formula  symmetry  case  functional  remark  static ε_r  measured
Cd2GeN4Si  I-4  -  DFT (PBEsol)  -  11.7  -
dolomite-type C2MgO6Sr  -  -  r²SCAN+D3(BJ)  -  8.9  -
In2MgO6Zn2  R3m  under biaxial strain of +1% in the (11-20) plane  DFT (r2SCAN)  -  12.2  -
BiLiS2  R-3m  under biaxial strain of -1.5% in the (0001) plane  DFT (PBEsol)  -  56.2  -
CsRb2At3  P-3m1  -0.5% biaxial strain in the (0001) plane  DFT (PBEsol)  -  5.6  -
Mg2S2TeZn  Cmc2_1  -  DFT (r2SCAN)  -  7.8  -
BiO8V2Y  I-4m2  -  DFT (PBEsol)  -  20.5  -
Ag2BeSe4Ti  I-42m  -  r²SCAN+D3(BJ)  doubtful  12.1  -
ClCoO6Sr  P312  -  LDA+U  -  10.2  -
CaGeO3 perovskite  Pnma  +1% uniaxial strain along [001]  DFT (r2SCAN)  -  18.7  CaGeO3 (perovskite, Pnma): static permittivity 25 (approximate, decompressed high-pressure phase, infrared reflectivity)
AtSY  P2_1/m  with the lattice vectors of BiSAt  DFT (r2SCAN)  -  7.8  -
BIn3P3Sb  Amm2  -  DFT (r2SCAN)  doubtful  14.7  -
ordered In0.2Al0.8P  Imm2  -  DFT (r2SCAN)  -  10.1  -
Ca2SnTe3  P-3m1  -  DFT (PBEsol)  doubtful  24.7  -
10H-CSi  P3m1  +1% [0001] uniaxial strain, lateral dimensions fixed  DFT (r2SCAN)  -  10.0  CSi (4H, P63mc): static permittivity 10 (298 K, undoped)
GeMg4O8Sn  F-43m  -  r²SCAN+D3(BJ)-ATM  -  8.8  -
AgLaO2  P6_3/mmc  -  r²SCAN+D4  -  28.5  -
CsNaH2  R3m  -  PBEsol+D4  -  11.4  -
CdNaSe2Tl  C2/m  with the lattice vectors of NaTlCdTe2  DFT (PBEsol)  doubtful  18.4  -
Al4CO4  Cmc21  +1% biaxial strain in the (001) plane, other dimensions held  r²SCAN+D3(BJ)-ATM  -  6.0  -
ordered CaAs0.25P2.75  P1  under biaxial strain of +1% in the (100) plane  DFT (PBEsol)  doubtful  22.5  -
CsF5RbSb  Amm2  under biaxial strain of -1.6% in the (100) plane  DFT (r2SCAN)  -  7.1  -
HLuSe  P-6m2  -  DFT (r2SCAN)  -  14.4  -
HfO2  P42/nmc  -  DFT (r2SCAN)  doubtful: two programs disagree under PBEsol  120.5  HfO2 (phase not stated): static permittivity 25 (gate dielectric)